{"compound": "OH-terminated α-cristobalite SiO2(101), 4.9 single SiOH/nm²", "system": "reaction Mg-O-H* + HfCl4 → Mg-O-HfCl3* + HCl (next cycle's ligand exchange; following O-H* + MgCp2 → O-Mg(C5H5)* + CpH and then O-Mg(C5H5)* + H2O → O-Mg(OH)* + CpH; the grafted Mg is bonded to two O and one OH of the surface), 1.63 nm² surface cell", "method": "r²SCAN+rVV10", "remark": "other bonds change too; the reference surface relaxed to a lower form", "d(H–Cl) at the TS (bond formed) [Å]": 1.31, "d(Hf–O) at the TS (bond formed) [Å]": 1.85, "TS bond length of the O–H bond that is cleaved [Å]": 1.81, "TS bond length of the Hf–Cl bond that is cleaved [Å]": 3.49, "lower bound on ν‡ (imaginary mode, absolute value) [cm⁻¹]": 28}